HSE run on HgIn2TeSe3 [Cm] finished: volume = 31.3 A^3/atom